Computed values

missing O atom near the interface of amorphous Al$_2$O$_3$ with amorphous InGa$_3$Zn$_2$O$_8$, 1.2 Å into the amorphous Al2O3 from interface 2, at a site bonded to 3 Al by TASK (remark: one site in one model; shallow levels aren't counted; a nearby site is lower; a lower state of another sort isn't counted; a lower structure may be missing) -> thermodynamically stable charge state for all Fermi levels in the gap of amorphous InGa$_3$Zn$_2$O$_8$ 2 e
O-deficient site (V_O) with added F close to the a-HfO$_2$/a-InGa$_3$Zn$_2$O$_8$ interface, 1.4 Å into the amorphous InGa3Zn2O8 from interface 1 by HISS (remark: one site in one model; shallow levels aren't counted; includes a wider rearrangement of the stack) -> thermodynamically stable charge state for all Fermi levels in the gap of amorphous InGa$_3$Zn$_2$O$_8$ 1 e